Relaxed structures from a DFT study of an adatom of Ni on free-standing monolayer WS2 (2H) under 2% biaxial compression

They can include metastable forms and reference structures, such as a clean host or a free molecule. Learned potentials proposed many of the starting structures, and made any amorphous part.

A slab (NiS72W36, charge +2, net moment 2 μB), relaxed in r2SCAN+rVV10:
109
Lattice="18.6395 0 0 -9.3197 16.1423 0 0 0 19" pbc="T T F"
S 6.206 1.791 7.333
S 9.316 1.793 7.321
S 12.43 1.793 7.328
S 15.533 1.789 7.344
S -1.55 4.477 7.34
S 1.553 4.47 7.346
S 4.655 4.478 7.333
S 7.765 4.482 7.32
S 10.871 4.479 7.316
S 13.978 4.48 7.325
S -3.105 7.17 7.318
S 0 7.168 7.326
S 3.109 7.171 7.325
S 6.212 7.17 7.321
S 9.316 7.174 7.316
S 12.427 7.174 7.314
S -4.662 9.866 7.318
S -1.55 9.866 7.319
S 1.558 9.863 7.323
S 4.662 9.868 7.326
S 7.769 9.868 7.328
S 10.87 9.864 7.325
S -6.217 12.56 7.34
S -3.111 12.557 7.326
S 0.002 12.559 7.323
S 3.12 12.562 7.332
S 9.317 12.556 7.344
S -1.554 15.248 7.325
S 1.558 15.244 7.326
S -4.672 15.251 7.346
S -0.002 1.785 7.378
S 3.102 1.791 7.355
S 6.226 12.562 7.35
S -7.774 15.247 7.377
S 4.673 15.252 7.35
S 7.779 15.252 7.382
W 0.005 0.002 8.95
W 9.323 0.001 8.909
W 12.42 0.004 8.919
W 4.664 2.692 8.93
W 7.765 2.692 8.91
W 10.871 2.69 8.907
W 13.975 2.695 8.923
W 17.062 2.695 8.942
W 0.001 5.384 8.924
W 3.108 5.384 8.92
W 6.214 5.378 8.91
W 9.321 5.381 8.903
W 12.42 5.383 8.904
W 15.528 5.384 8.912
W -4.658 8.071 8.902
W -1.556 8.072 8.906
W 1.554 8.069 8.91
W 4.663 8.072 8.909
W 7.765 8.068 8.908
W 10.872 8.063 8.904
W -3.107 10.758 8.906
W 0.004 10.763 8.906
W 3.108 10.764 8.912
W 6.214 10.753 8.92
W 9.322 10.754 8.923
W 12.427 10.754 8.912
W 10.865 13.428 8.942
W -4.656 13.45 8.924
W -1.554 13.453 8.91
W 1.556 13.451 8.912
W 4.665 13.454 8.931
W -3.103 16.141 8.92
W 3.112 0.009 8.952
W 15.53 0.022 8.95
W 1.564 2.689 8.952
W 7.784 13.437 8.95
S 3.124 1.803 10.534
S 6.225 1.793 10.506
S 9.318 1.795 10.495
S 12.415 1.799 10.503
S 15.509 1.812 10.531
S -1.566 4.509 10.51
S 1.56 4.505 10.516
S 4.666 4.493 10.506
S 7.772 4.486 10.494
S 10.87 4.484 10.491
S 13.968 4.497 10.498
S -3.11 7.18 10.493
S -0.003 7.185 10.499
S 3.11 7.182 10.499
S 6.215 7.171 10.495
S 9.319 7.17 10.491
S 12.428 7.174 10.489
S 10.879 9.847 10.498
S -4.656 9.858 10.493
S -1.55 9.866 10.491
S 1.553 9.864 10.495
S 4.655 9.86 10.5
S 7.766 9.851 10.503
S -6.197 12.531 10.51
S -3.098 12.546 10.499
S 6.207 12.534 10.516
S 9.325 12.524 10.531
S 0 12.554 10.495
S 3.103 12.553 10.505
S -4.638 15.24 10.516
S -1.544 15.244 10.499
S 1.548 15.243 10.5
S 4.639 15.25 10.516
S -0.019 1.876 10.561
S -7.704 15.187 10.56
S 7.712 15.213 10.571
Ni 0.026 0.014 11.686

A slab (NiS72W36, charge +1, net moment 1 μB), relaxed in r2SCAN+rVV10:
109
Lattice="18.6395 0 0 -9.3197 16.1423 0 0 0 19" pbc="T T F"
S 6.212 1.796 7.342
S 9.32 1.796 7.333
S 12.429 1.796 7.342
S 4.66 4.483 7.347
S 7.767 4.487 7.336
S 10.874 4.487 7.336
S 13.981 4.483 7.347
S -3.106 7.17 7.344
S 3.107 7.17 7.345
S 6.215 7.177 7.341
S 9.32 7.18 7.34
S 12.425 7.177 7.341
S -4.662 9.865 7.343
S -1.554 9.859 7.341
S 1.555 9.859 7.341
S 4.663 9.865 7.343
S -3.112 12.555 7.343
S 0.001 12.552 7.336
S 3.113 12.555 7.343
S -1.554 15.245 7.335
S 1.555 15.245 7.335
S 0.001 1.78 7.399
S 3.106 1.796 7.36
S 15.535 1.796 7.36
S -1.552 4.469 7.366
S 1.553 4.469 7.366
S 0.001 7.161 7.351
S 7.771 9.871 7.352
S 10.869 9.871 7.352
S -6.222 12.56 7.362
S 6.223 12.56 7.362
S 9.32 12.563 7.372
S -4.663 15.247 7.354
S 4.665 15.247 7.354
S -7.773 15.25 7.393
S 7.774 15.25 7.393
W 6.222 0.002 8.927
W 9.32 0.001 8.918
W 12.419 0.002 8.927
W 4.668 2.694 8.939
W 7.77 2.693 8.921
W 10.871 2.693 8.921
W 13.973 2.694 8.939
W 0.001 5.375 8.947
W 3.113 5.382 8.936
W 6.217 5.383 8.926
W 9.32 5.383 8.922
W 12.423 5.383 8.926
W 15.528 5.382 8.936
W -4.66 8.07 8.927
W -1.553 8.068 8.93
W 1.554 8.068 8.93
W 4.661 8.07 8.927
W 7.768 8.071 8.929
W 10.873 8.071 8.929
W -6.211 10.758 8.936
W -3.105 10.759 8.927
W 0.001 10.759 8.923
W 3.107 10.759 8.927
W 6.212 10.758 8.936
W 9.32 10.761 8.948
W -4.657 13.452 8.938
W -1.551 13.451 8.922
W 1.553 13.451 8.922
W 4.658 13.452 8.938
W 3.125 0.015 8.954
W 15.516 0.015 8.954
W 1.576 2.682 8.964
W 17.065 2.682 8.964
W 7.768 13.443 8.966
W 10.873 13.443 8.966
W 9.32 16.138 8.967
S 3.136 1.801 10.544
S 6.229 1.795 10.514
S 9.32 1.794 10.505
S 12.411 1.795 10.514
S 15.505 1.801 10.544
S -1.566 4.498 10.532
S 1.567 4.498 10.532
S 4.672 4.491 10.519
S 7.771 4.485 10.508
S 10.869 4.485 10.508
S 13.969 4.491 10.519
S -3.109 7.179 10.516
S 0.001 7.178 10.52
S 3.11 7.179 10.516
S 6.215 7.174 10.512
S 9.32 7.172 10.512
S 12.426 7.174 10.512
S -4.654 9.86 10.515
S -1.551 9.864 10.511
S 1.552 9.864 10.511
S 4.655 9.86 10.515
S 7.763 9.856 10.523
S 10.878 9.856 10.523
S -6.195 12.538 10.53
S 6.196 12.538 10.53
S 9.32 12.542 10.548
S -3.097 12.552 10.513
S 0.001 12.554 10.507
S 3.098 12.552 10.513
S -4.63 15.245 10.524
S -1.544 15.244 10.507
S 1.545 15.244 10.507
S 4.632 15.245 10.524
S 0.001 1.862 10.591
S -7.68 15.22 10.574
S 7.681 15.22 10.574
Ni 9.32 16.111 11.667

A slab (NiS72W36), relaxed in r2SCAN+rVV10:
109
Lattice="18.6395 0 0 -9.3197 16.1423 0 0 0 19" pbc="T T F"
S 3.103 1.791 7.439
S 6.209 1.794 7.424
S 9.32 1.794 7.418
S 12.431 1.794 7.424
S 15.537 1.791 7.44
S -1.551 4.477 7.431
S 1.552 4.478 7.431
S 4.659 4.479 7.424
S 7.766 4.483 7.418
S 10.874 4.483 7.419
S 13.982 4.479 7.425
S -3.106 7.172 7.418
S 0.001 7.169 7.42
S 3.107 7.172 7.418
S 6.214 7.174 7.418
S 9.32 7.175 7.419
S 12.426 7.173 7.418
S -4.661 9.865 7.418
S -1.553 9.864 7.415
S 1.554 9.864 7.416
S 4.662 9.865 7.418
S 7.77 9.868 7.424
S 10.871 9.868 7.424
S -6.217 12.559 7.431
S -3.11 12.557 7.42
S 0.001 12.555 7.415
S 3.111 12.557 7.42
S 6.218 12.559 7.431
S 9.32 12.559 7.439
S -4.665 15.247 7.43
S -1.554 15.246 7.418
S 1.555 15.246 7.418
S 4.666 15.247 7.431
S 0 1.784 7.46
S -7.774 15.25 7.459
S 7.775 15.25 7.46
W 0.001 -0.001 9.033
W 3.115 0.005 9.029
W 6.217 -0.001 9.007
W 9.32 -0.001 9.002
W 12.423 -0.001 9.008
W 15.525 0.005 9.029
W 1.563 2.694 9.029
W 4.662 2.691 9.017
W 7.768 2.69 9.004
W 10.873 2.69 9.004
W 13.979 2.69 9.017
W 17.078 2.694 9.03
W -3.108 5.383 9.008
W 0.001 5.382 9.014
W 3.109 5.383 9.008
W 6.214 5.381 9.005
W 9.32 5.38 9.003
W 12.426 5.38 9.005
W -4.659 8.071 9.002
W -1.553 8.071 9.002
W 1.554 8.072 9.002
W 4.66 8.071 9.002
W 7.767 8.07 9.005
W 10.874 8.07 9.005
W -6.211 10.758 9.008
W -3.105 10.76 9.002
W 0 10.761 9
W 3.106 10.76 9.002
W 6.212 10.758 9.008
W 9.32 10.76 9.017
W 7.768 13.442 9.029
W 10.873 13.442 9.029
W -4.658 13.45 9.013
W -1.552 13.451 9.002
W 1.553 13.451 9.002
W 4.659 13.45 9.013
S 3.115 1.798 10.613
S 6.221 1.793 10.594
S 9.32 1.792 10.588
S 12.42 1.793 10.594
S 15.525 1.797 10.614
S -1.56 4.5 10.601
S 1.561 4.5 10.601
S 4.664 4.489 10.594
S 7.768 4.484 10.588
S 10.872 4.484 10.589
S 13.977 4.489 10.594
S -3.107 7.179 10.589
S 0.001 7.18 10.59
S 3.108 7.179 10.589
S 6.213 7.174 10.588
S 9.32 7.172 10.589
S 12.427 7.174 10.588
S -4.655 9.861 10.589
S -1.551 9.865 10.586
S 1.552 9.865 10.586
S 4.656 9.861 10.589
S 7.764 9.858 10.594
S 10.877 9.858 10.594
S -6.202 12.541 10.6
S 6.203 12.54 10.601
S 9.32 12.545 10.613
S -3.1 12.551 10.59
S 0 12.553 10.586
S 3.101 12.551 10.59
S -4.642 15.243 10.6
S -1.548 15.243 10.589
S 1.549 15.243 10.589
S 4.643 15.243 10.6
S 0.001 1.871 10.665
S -7.698 15.206 10.664
S 7.699 15.205 10.664
Ni -9.319 16.141 11.585

A slab (NiS72W36, charge +1, net moment 1 μB), relaxed in HSE06:
109
Lattice="18.5744 0 0 -9.2872 16.0859 0 0 0 19" pbc="T T F"
S 0 1.776 7.322
S 3.093 1.789 7.286
S 6.189 1.79 7.268
S 9.287 1.789 7.259
S 12.386 1.789 7.268
S 15.482 1.788 7.287
S -1.547 4.457 7.288
S 1.547 4.457 7.288
S 4.643 4.467 7.271
S 7.739 4.471 7.261
S 10.836 4.47 7.261
S 13.932 4.467 7.271
S -3.095 7.146 7.268
S 0 7.139 7.273
S 3.096 7.146 7.268
S 6.193 7.151 7.265
S 9.288 7.153 7.264
S 12.382 7.151 7.265
S -4.646 9.831 7.267
S -1.549 9.827 7.264
S 1.549 9.827 7.264
S 4.647 9.831 7.267
S 7.743 9.835 7.274
S 10.832 9.835 7.274
S -6.199 12.515 7.284
S -3.101 12.512 7.268
S 0 12.51 7.261
S 3.101 12.512 7.268
S 6.2 12.515 7.285
S 9.288 12.517 7.293
S -7.746 15.197 7.318
S -4.648 15.195 7.279
S -1.549 15.193 7.261
S 1.549 15.193 7.261
S 4.648 15.195 7.279
S 7.747 15.197 7.318
W 6.198 0.002 8.848
W 9.287 0.001 8.84
W 12.377 0.002 8.849
W 7.742 2.683 8.842
W 10.833 2.683 8.842
W 6.195 5.364 8.846
W 9.287 5.363 8.842
W 12.38 5.364 8.846
W -4.644 8.042 8.846
W -1.548 8.042 8.848
W 1.549 8.042 8.848
W 4.645 8.042 8.846
W 7.74 8.042 8.848
W 10.835 8.042 8.848
W -3.095 10.723 8.846
W 0 10.723 8.843
W 3.096 10.723 8.846
W -1.547 13.405 8.843
W 1.547 13.405 8.843
W 3.112 0.011 8.874
W 15.462 0.011 8.875
W 1.566 2.68 8.882
W 4.65 2.684 8.859
W 13.925 2.684 8.859
W 17.009 2.68 8.882
W 0 5.359 8.864
W 3.1 5.364 8.855
W 15.475 5.364 8.855
W -6.19 10.72 8.855
W 6.19 10.72 8.855
W 9.288 10.722 8.865
W -4.642 13.405 8.858
W 4.642 13.405 8.858
W 7.74 13.394 8.883
W 10.835 13.394 8.883
W -9.287 16.083 8.895
S 6.205 1.789 10.43
S 9.287 1.788 10.422
S 12.369 1.789 10.43
S -1.559 4.486 10.446
S 1.56 4.486 10.446
S 4.654 4.476 10.434
S 7.743 4.469 10.424
S 10.832 4.469 10.424
S 13.921 4.476 10.434
S 6.193 7.149 10.427
S 9.288 7.146 10.427
S 12.382 7.149 10.427
S -3.098 7.155 10.43
S 0 7.156 10.433
S 3.099 7.155 10.43
S -4.638 9.825 10.429
S -1.546 9.831 10.426
S 1.546 9.831 10.426
S 4.638 9.825 10.429
S 7.735 9.821 10.436
S 10.84 9.821 10.436
S -6.174 12.494 10.445
S -3.087 12.508 10.429
S 0 12.51 10.423
S 3.087 12.508 10.429
S 6.175 12.494 10.445
S -4.617 15.191 10.44
S -1.54 15.191 10.424
S 1.54 15.191 10.424
S 4.617 15.19 10.44
S 0 1.846 10.485
S 3.121 1.796 10.456
S 15.454 1.796 10.456
S 9.288 12.495 10.46
S -7.67 15.167 10.476
S 7.67 15.167 10.476
Ni 9.288 16.055 11.741

A slab (NiS72W36), relaxed in HSE06:
109
Lattice="18.5744 0 0 -9.2872 16.0859 0 0 0 19" pbc="T T F"
S 3.092 1.784 7.43
S 6.187 1.788 7.413
S 9.288 1.788 7.407
S 12.388 1.788 7.413
S 15.484 1.784 7.43
S -1.546 4.461 7.421
S 1.546 4.461 7.421
S 4.642 4.463 7.413
S 7.739 4.468 7.407
S 10.836 4.468 7.407
S 13.933 4.464 7.413
S -3.095 7.147 7.407
S 0 7.144 7.409
S 3.096 7.147 7.407
S 6.192 7.148 7.407
S 9.287 7.15 7.407
S 12.382 7.149 7.407
S -4.645 9.831 7.407
S -1.548 9.83 7.404
S 1.548 9.83 7.404
S 4.645 9.831 7.407
S 7.742 9.834 7.413
S 10.832 9.834 7.413
S -6.196 12.516 7.421
S -3.1 12.514 7.409
S 0 12.512 7.404
S 3.1 12.513 7.409
S 6.197 12.516 7.421
S 9.287 12.516 7.43
S -4.65 15.194 7.421
S -1.549 15.193 7.407
S 1.55 15.193 7.407
S 4.651 15.194 7.421
S 0 1.773 7.455
S -7.751 15.199 7.455
S 7.752 15.199 7.455
W 0 -0.001 9.035
W 3.104 0.005 9.015
W 6.195 0 8.992
W 9.288 0 8.986
W 12.38 0 8.992
W 15.471 0.005 9.016
W 1.557 2.685 9.015
W 4.646 2.681 9.001
W 7.741 2.681 8.988
W 10.835 2.681 8.988
W 13.93 2.682 9.001
W 17.018 2.685 9.015
W -3.097 5.365 8.992
W 0 5.363 8.998
W 3.098 5.364 8.992
W 6.192 5.362 8.988
W 9.288 5.362 8.986
W 12.383 5.362 8.988
W -4.643 8.043 8.986
W -1.548 8.044 8.986
W 1.548 8.043 8.986
W 4.644 8.042 8.986
W 7.739 8.042 8.988
W 10.835 8.042 8.988
W -6.19 10.721 8.992
W -3.095 10.723 8.986
W 0 10.724 8.984
W 3.095 10.723 8.986
W 6.19 10.72 8.992
W 9.287 10.722 9.001
W -4.642 13.404 8.998
W -1.547 13.404 8.986
W 1.547 13.404 8.986
W 4.642 13.404 8.998
W 7.74 13.395 9.015
W 10.834 13.395 9.015
S 3.105 1.792 10.594
S 6.199 1.787 10.574
S 9.288 1.787 10.567
S 12.376 1.787 10.573
S 15.47 1.792 10.594
S 0 1.867 10.642
S -1.555 4.485 10.581
S 1.555 4.485 10.581
S 4.648 4.474 10.574
S 7.741 4.469 10.567
S 10.834 4.469 10.567
S 13.927 4.474 10.573
S 6.191 7.149 10.567
S 9.287 7.147 10.567
S 12.384 7.149 10.567
S -3.096 7.154 10.568
S 0 7.156 10.57
S 3.096 7.154 10.568
S -4.639 9.827 10.568
S -1.546 9.831 10.565
S 1.546 9.831 10.565
S 4.639 9.826 10.568
S 7.736 9.823 10.573
S 10.838 9.823 10.573
S -6.18 12.497 10.581
S -3.089 12.508 10.57
S 0 12.509 10.565
S 3.09 12.508 10.57
S 6.18 12.496 10.581
S 9.287 12.5 10.593
S -7.67 15.152 10.642
S -4.625 15.19 10.581
S -1.542 15.19 10.568
S 1.543 15.19 10.568
S 4.626 15.189 10.581
S 7.67 15.152 10.642
Ni 0.001 0 11.596

A slab (NiS72W36, charge +2), relaxed in HSE06:
109
Lattice="18.5744 0 0 -9.2872 16.0859 0 0 0 19" pbc="T T F"
S 6.19 1.786 7.348
S 9.288 1.788 7.339
S 12.386 1.786 7.348
S 7.743 4.47 7.34
S 10.833 4.47 7.341
S 6.191 7.151 7.348
S 9.288 7.157 7.346
S 12.385 7.151 7.348
S 0 12.508 7.348
S -1.547 15.186 7.342
S 1.548 15.186 7.342
S 0 1.782 7.397
S 3.101 1.79 7.361
S 15.475 1.789 7.362
S -1.542 4.452 7.382
S 1.543 4.452 7.381
S 4.645 4.471 7.353
S 13.931 4.471 7.353
S -3.096 7.144 7.355
S 0 7.142 7.36
S 3.097 7.145 7.354
S -4.646 9.833 7.354
S -1.546 9.823 7.353
S 1.547 9.823 7.353
S 4.647 9.833 7.353
S 7.745 9.835 7.359
S 10.831 9.835 7.359
S -6.198 12.515 7.371
S -3.103 12.508 7.352
S 3.103 12.508 7.352
S 6.198 12.514 7.37
S 9.288 12.516 7.383
S -7.752 15.191 7.396
S -4.651 15.192 7.365
S 4.652 15.192 7.364
S 7.753 15.192 7.395
W 9.288 -0.001 8.921
W 4.651 2.687 8.939
W 7.741 2.682 8.922
W 10.834 2.682 8.922
W 13.925 2.687 8.939
W 3.102 5.362 8.942
W 6.2 5.362 8.928
W 9.288 5.366 8.923
W 12.376 5.362 8.928
W 15.473 5.362 8.943
W -4.644 8.045 8.933
W -1.55 8.037 8.938
W 1.551 8.036 8.938
W 4.645 8.045 8.933
W 7.739 8.041 8.932
W 10.836 8.041 8.933
W -3.094 10.72 8.935
W 0.001 10.723 8.932
W 3.095 10.72 8.934
W 6.192 10.719 8.943
W 12.383 10.719 8.944
W -4.64 13.402 8.944
W -1.55 13.402 8.929
W 1.551 13.402 8.928
W 4.641 13.402 8.944
W -3.083 16.084 8.931
W 3.084 16.083 8.931
W 0.001 0.014 8.957
W 3.102 0.017 8.956
W 15.473 0.016 8.956
W 1.578 2.656 8.968
W 16.998 2.657 8.969
W 0.001 5.369 8.955
W 9.288 10.721 8.951
W 7.74 13.395 8.971
W 10.835 13.395 8.972
S 3.132 1.793 10.545
S 6.206 1.786 10.511
S 9.288 1.788 10.502
S 12.369 1.786 10.511
S 15.444 1.792 10.545
S -1.56 4.477 10.529
S 1.561 4.476 10.528
S 4.659 4.476 10.518
S 7.747 4.467 10.507
S 10.829 4.466 10.507
S 13.916 4.476 10.518
S 6.193 7.146 10.512
S 9.288 7.147 10.512
S 12.383 7.146 10.513
S -3.102 7.151 10.52
S 0.001 7.158 10.528
S 3.103 7.152 10.52
S -4.639 9.827 10.52
S -1.545 9.828 10.515
S 1.546 9.828 10.515
S 4.64 9.826 10.519
S 7.738 9.818 10.524
S 10.838 9.818 10.524
S -6.174 12.494 10.534
S -3.087 12.506 10.518
S 0 12.513 10.51
S 3.088 12.506 10.517
S 6.175 12.494 10.533
S 9.287 12.493 10.549
S -4.621 15.195 10.521
S -1.538 15.189 10.51
S 1.539 15.189 10.51
S 4.621 15.195 10.521
S 0.002 1.86 10.592
S -7.668 15.17 10.568
S 7.669 15.17 10.567
Ni 0.002 0.037 11.661

A slab (NiS72W36, charge -1, net moment 1 μB), relaxed in r2SCAN+rVV10:
109
Lattice="18.6395 0 0 -9.3197 16.1423 0 0 0 19" pbc="T T F"
S 0 1.776 7.43
S 3.099 1.789 7.419
S 6.208 1.796 7.406
S 9.32 1.794 7.398
S 12.432 1.796 7.406
S 15.541 1.788 7.419
S -1.551 4.473 7.415
S 1.551 4.474 7.415
S 4.66 4.477 7.406
S 7.767 4.484 7.397
S 10.873 4.484 7.397
S 13.98 4.477 7.406
S -3.106 7.172 7.401
S 0 7.169 7.401
S 3.106 7.172 7.401
S 6.214 7.173 7.398
S 9.32 7.173 7.397
S 12.426 7.173 7.398
S -4.661 9.865 7.401
S -1.553 9.864 7.397
S 1.553 9.864 7.397
S 4.661 9.865 7.401
S 7.772 9.868 7.406
S 10.868 9.868 7.406
S -6.22 12.561 7.415
S -3.111 12.557 7.402
S 0 12.554 7.397
S 3.111 12.557 7.401
S 6.221 12.561 7.415
S 9.32 12.564 7.419
S -4.669 15.248 7.415
S -1.555 15.245 7.401
S 1.555 15.245 7.401
S 4.67 15.248 7.415
S -7.781 15.253 7.431
S 7.781 15.253 7.43
W 0 -0.001 9.017
W 3.101 0.002 9.011
W 6.217 0.002 8.99
W 9.32 -0.001 8.984
W 12.423 0.001 8.99
W 15.539 0.002 9.011
W 1.553 2.683 9.011
W 4.661 2.69 8.997
W 7.768 2.693 8.986
W 10.871 2.693 8.986
W 13.979 2.69 8.997
W 17.087 2.683 9.011
W 0 5.379 8.995
W 3.11 5.382 8.99
W 6.217 5.38 8.986
W 9.32 5.38 8.984
W 12.423 5.38 8.986
W 15.53 5.382 8.99
W -4.66 8.07 8.984
W -1.552 8.073 8.985
W 1.552 8.073 8.985
W 4.66 8.071 8.984
W 7.768 8.068 8.986
W 10.872 8.067 8.986
W -3.104 10.761 8.985
W 0 10.761 8.983
W 3.104 10.761 8.985
W 6.214 10.757 8.99
W 9.32 10.761 8.997
W 12.426 10.757 8.99
W -1.552 13.449 8.985
W 1.552 13.449 8.985
W -4.66 13.452 8.995
W 4.661 13.451 8.995
W 7.772 13.455 9.011
W 10.868 13.455 9.011
S 3.112 1.796 10.6
S 6.218 1.796 10.575
S 9.32 1.794 10.572
S 12.421 1.796 10.575
S 15.528 1.796 10.6
S -1.558 4.495 10.581
S 1.559 4.495 10.581
S 4.665 4.486 10.575
S 7.77 4.485 10.572
S 10.87 4.485 10.572
S 13.974 4.486 10.575
S -3.107 7.178 10.57
S 0 7.178 10.574
S 3.107 7.178 10.57
S 6.214 7.173 10.573
S 9.32 7.17 10.572
S 12.426 7.173 10.572
S -4.656 9.861 10.57
S -1.551 9.865 10.571
S 1.551 9.865 10.571
S 4.657 9.862 10.57
S 7.767 9.858 10.575
S 10.873 9.858 10.575
S -6.205 12.544 10.581
S 6.205 12.544 10.581
S 9.32 12.549 10.6
S -3.102 12.552 10.574
S 0 12.552 10.571
S 3.103 12.552 10.574
S -4.647 15.243 10.581
S -1.549 15.243 10.57
S 1.549 15.243 10.57
S 4.647 15.243 10.581
S 0 1.859 10.664
S -7.709 15.212 10.664
S 7.709 15.212 10.664
Ni 0 -0.001 11.603

A slab (NiS72W36, charge -1, net moment 1 μB), relaxed in HSE06:
109
Lattice="18.5744 0 0 -9.2872 16.0859 0 0 0 19" pbc="T T F"
S 0 1.766 7.426
S 3.088 1.782 7.411
S 6.186 1.79 7.398
S 9.288 1.788 7.389
S 12.39 1.79 7.398
S 15.488 1.782 7.411
S -1.545 4.457 7.407
S 1.545 4.457 7.407
S 4.644 4.461 7.398
S 7.74 4.468 7.389
S 10.835 4.469 7.389
S 13.931 4.462 7.398
S -3.095 7.147 7.393
S 0 7.144 7.393
S 3.096 7.147 7.393
S 6.192 7.148 7.389
S 9.287 7.148 7.389
S 12.382 7.149 7.389
S -4.645 9.832 7.393
S -1.547 9.831 7.388
S 1.547 9.83 7.388
S 4.645 9.831 7.393
S 7.745 9.833 7.398
S 10.829 9.834 7.398
S -6.2 12.519 7.407
S -3.1 12.514 7.393
S 0 12.511 7.388
S 3.1 12.514 7.393
S 6.199 12.519 7.407
S 9.287 12.52 7.41
S -7.757 15.202 7.426
S -4.654 15.195 7.408
S -1.549 15.193 7.393
S 1.55 15.193 7.393
S 4.655 15.195 7.407
S 7.758 15.203 7.426
W 0 0 9.018
W 3.089 0.003 9
W 6.195 0.002 8.977
W 9.288 0 8.972
W 12.381 0.002 8.977
W 15.486 0.003 8.999
W 1.548 2.674 8.999
W 4.644 2.681 8.984
W 7.742 2.684 8.973
W 10.834 2.684 8.973
W 13.931 2.681 8.984
W 17.028 2.674 8.999
W 0 5.362 8.982
W 3.1 5.363 8.977
W 6.195 5.362 8.973
W 9.288 5.362 8.971
W 12.38 5.362 8.973
W 15.475 5.363 8.977
W -4.644 8.043 8.971
W -1.546 8.045 8.972
W 1.547 8.045 8.972
W 4.644 8.043 8.971
W 7.741 8.039 8.973
W 10.834 8.04 8.973
W -3.093 10.724 8.972
W 0 10.724 8.97
W 3.093 10.724 8.972
W 6.192 10.72 8.977
W 9.287 10.723 8.984
W 12.382 10.72 8.977
W -4.644 13.405 8.983
W -1.546 13.403 8.972
W 1.547 13.403 8.972
W 4.644 13.405 8.982
W 7.745 13.409 8.999
W 10.829 13.408 8.999
S 3.102 1.79 10.584
S 6.197 1.791 10.558
S 9.288 1.788 10.555
S 12.379 1.791 10.557
S 15.474 1.79 10.584
S 0 1.854 10.644
S -1.553 4.48 10.563
S 1.553 4.48 10.564
S 4.649 4.471 10.558
S 7.743 4.47 10.554
S 10.833 4.47 10.554
S 13.926 4.471 10.557
S 6.192 7.149 10.555
S 9.287 7.145 10.554
S 12.382 7.149 10.555
S -3.096 7.153 10.553
S 0 7.154 10.557
S 3.097 7.153 10.553
S -4.641 9.828 10.553
S -1.546 9.832 10.554
S 1.546 9.831 10.554
S 4.64 9.827 10.553
S 7.74 9.824 10.557
S 10.835 9.824 10.558
S -6.184 12.501 10.564
S -3.091 12.509 10.557
S 0 12.509 10.554
S 3.092 12.509 10.557
S 6.184 12.501 10.563
S 9.287 12.505 10.584
S -7.682 15.158 10.643
S -4.631 15.191 10.564
S -1.544 15.191 10.553
S 1.545 15.191 10.553
S 4.631 15.19 10.564
S 7.682 15.158 10.644
Ni 0 0 11.612

A slab (NiS72W36, charge -2), relaxed in r2SCAN+rVV10:
109
Lattice="18.6395 0 0 -9.3197 16.1423 0 0 0 19" pbc="T T F"
S -0.004 1.771 7.419
S 3.097 1.787 7.41
S 6.206 1.797 7.399
S 9.318 1.796 7.386
S 12.432 1.798 7.401
S 15.543 1.782 7.411
S -1.551 4.469 7.412
S 1.55 4.47 7.41
S 4.66 4.475 7.399
S 7.769 4.485 7.382
S 10.869 4.483 7.386
S 13.977 4.475 7.4
S -3.107 7.171 7.396
S -0.002 7.169 7.394
S 3.105 7.173 7.396
S 6.215 7.171 7.386
S 9.317 7.17 7.386
S 12.426 7.173 7.387
S -4.662 9.865 7.397
S -1.552 9.865 7.384
S 1.548 9.863 7.387
S 4.659 9.865 7.395
S 7.774 9.866 7.401
S 10.864 9.866 7.401
S -6.224 12.564 7.412
S -3.112 12.555 7.394
S -0.003 12.55 7.387
S 3.112 12.557 7.392
S 6.22 12.562 7.409
S 9.316 12.568 7.411
S -4.673 15.248 7.41
S -1.554 15.244 7.396
S 1.554 15.243 7.395
S 4.67 15.247 7.409
S -7.788 15.252 7.419
S 7.785 15.255 7.411
W 3.09 0.001 9.005
W 6.218 0.002 8.983
W 9.319 0 8.978
W 12.421 0.003 8.983
W 1.546 2.675 9.005
W 4.661 2.69 8.989
W 7.768 2.699 8.978
W 10.867 2.695 8.978
W 13.98 2.688 8.99
W 17.09 2.676 9.007
W -0.001 5.377 8.989
W 3.111 5.383 8.983
W 6.223 5.377 8.978
W 9.317 5.379 8.976
W 12.417 5.381 8.979
W 15.527 5.379 8.984
W -4.66 8.071 8.978
W -1.553 8.078 8.979
W 1.549 8.074 8.979
W 4.66 8.07 8.977
W 7.769 8.063 8.978
W 10.869 8.062 8.979
W -3.1 10.758 8.98
W -0.003 10.759 8.977
W 3.098 10.761 8.979
W 6.214 10.754 8.983
W 9.319 10.762 8.99
W 12.423 10.756 8.984
W -1.552 13.445 8.979
W 1.55 13.444 8.979
W -4.663 13.452 8.99
W 4.662 13.452 8.988
W 7.769 13.47 9.006
W 10.863 13.461 9.008
W 6.231 16.135 9.006
W 9.315 16.139 9.011
S 3.111 1.796 10.598
S 6.217 1.798 10.567
S 9.318 1.796 10.569
S 12.42 1.799 10.567
S 15.529 1.79 10.599
S -1.558 4.493 10.574
S 1.558 4.492 10.573
S 4.666 4.483 10.567
S 7.772 4.486 10.571
S 10.865 4.484 10.568
S 13.97 4.484 10.569
S -3.109 7.177 10.564
S -0.002 7.178 10.57
S 3.107 7.179 10.563
S 6.215 7.17 10.569
S 9.317 7.166 10.568
S 12.425 7.173 10.569
S -4.658 9.86 10.564
S -1.549 9.866 10.573
S 1.547 9.864 10.569
S 4.654 9.861 10.563
S 7.769 9.856 10.567
S 10.869 9.855 10.569
S -6.207 12.545 10.575
S -0.003 12.549 10.569
S 6.204 12.544 10.575
S -3.103 12.551 10.571
S 3.104 12.553 10.57
S 9.315 12.552 10.6
S -4.65 15.245 10.573
S -1.549 15.242 10.563
S 1.548 15.241 10.563
S 4.646 15.242 10.575
S -0.002 1.851 10.668
S -7.717 15.214 10.668
S 7.715 15.215 10.674
Ni 0.001 0 11.618
